DFT results

| Compound | Space group | System | Functional | Result |
|---|---|---|---|---|
| LiIrF6 | R-3 | (10-10) surface, 4.5 Å film | r2SCAN meta-GGA | nearest-neighbor distance averaged over all atoms 1.872 Å; distance between the top and bottom atomic planes of the slab 6.691 Å; smallest interatomic separation 1.839 Å |
| Ta3W3Mo2(100) surface | Immm | 8.0 Å film | r2SCAN meta-GGA | nearest-neighbor distance averaged over all atoms 2.608 Å; distance between the top and bottom atomic planes of the slab 6.288 Å; smallest interatomic separation 2.447 Å |
| Ca2ScPd3 | - | slab cut parallel to the (101) plane, about 10 Å thick (on the ordered crystal's own axes), with Li for the outermost Ca | DFT (PBEsol) | nearest-neighbor distance averaged over all atoms 2.709 Å; separation of the outermost nuclei along the surface normal 8.194 Å; nearest-neighbour separation between a substitutional atom and the host film 2.614 Å |
| Sc5RhAu4 | P4/mmm | (110) surface, 7.0 Å film | r2SCAN meta-GGA | nearest-neighbor distance averaged over all atoms 2.794 Å; distance between the top and bottom atomic planes of the slab 4.864 Å; smallest interatomic separation 2.590 Å |
| La2ZnRhO6 | P21/c | (010) surface, 11.3 Å film | r2SCAN meta-GGA | nearest-neighbor distance averaged over all atoms 2.054 Å; distance between the top and bottom atomic planes of the slab 10.43 Å; smallest interatomic separation 1.916 Å |
| WPd4Au(110) surface | Pmmm | 4.5 Å film | r2SCAN meta-GGA | nearest-neighbor distance averaged over all atoms 2.619 Å; distance between the top and bottom atomic planes of the slab 2.360 Å; smallest interatomic separation 2.448 Å |
| FeTi2Si2 | C2/m | (010) surface, 7.5 Å film | r2SCAN meta-GGA | nearest-neighbor distance averaged over all atoms 2.377 Å; distance between the top and bottom atomic planes of the slab 6.182 Å; smallest interatomic separation 2.235 Å |
| LuCuIn | P-62m | (10-10) surface, 18.9 Å film | r2SCAN meta-GGA | nearest-neighbor distance averaged over all atoms 2.767 Å; distance between the top and bottom atomic planes of the slab 17.54 Å; smallest interatomic separation 2.683 Å |
| SrInN | P4/nmm | (100) surface, 5.8 Å film | r2SCAN meta-GGA | nearest-neighbor distance averaged over all atoms 2.191 Å; distance between the top and bottom atomic planes of the slab 4.537 Å; smallest interatomic separation 2.022 Å |
| Hf5Fe4Pd | P4/mmm | (101) surface, 9.1 Å film | DFT (PBEsol) | nearest-neighbor distance averaged over all atoms 2.565 Å; distance between the top and bottom atomic planes of the slab 8.095 Å; smallest interatomic separation 2.444 Å |
| Zr2In(001) surface | C2/m | 6.9 Å film | r2SCAN meta-GGA | nearest-neighbor distance averaged over all atoms 3.064 Å; distance between the top and bottom atomic planes of the slab 4.889 Å; smallest interatomic separation 3.028 Å |
| Cs2AuBr7(100) surface | I4/mmm | 15.9 Å film | HSE06 hybrid DFT | nearest-neighbor distance averaged over all atoms 2.762 Å; distance between the top and bottom atomic planes of the slab 15.73 Å; smallest interatomic separation 2.443 Å |
| Ga3Al2P2Sb3(010) surface | Cm | 8.3 Å film | r2SCAN meta-GGA | nearest-neighbor distance averaged over all atoms 2.432 Å; distance between the top and bottom atomic planes of the slab 7.055 Å; smallest interatomic separation 2.324 Å |
| Fe2Ni5 | C2/c | (100) surface, 10.9 Å film | r2SCAN meta-GGA | nearest-neighbor distance averaged over all atoms 2.399 Å; distance between the top and bottom atomic planes of the slab 10.07 Å; smallest interatomic separation 2.365 Å |
| CuP2 (copper diphosphide) | P2_1/c | (001) slab, 3.4 Å film | r2SCAN meta-GGA | nearest-neighbor distance averaged over all atoms 2.157 Å; distance between the top and bottom atomic planes of the slab 2.419 Å; smallest interatomic separation 2.097 Å |
| Pb4SnS5 | R-3m | (11-20) surface, 8.3 Å film | DFT (PBEsol) | nearest-neighbor distance averaged over all atoms 2.697 Å; distance between the top and bottom atomic planes of the slab 6.424 Å; smallest interatomic separation 2.596 Å |